DFT results

wurtzite AlN (space group P63mc), Li on Al's site next to O on N's site, charge 0, spin 1/2, about Cs symmetry, nucleus: Al with 4 N at 1.87 to 1.89 Å, 1.89 Å from the atom with the most spin; PBEsol on HSE06 geometries; ²⁷Al CQ: 3.10 MHz; local spin population from Voronoi analysis: 0.003 electrons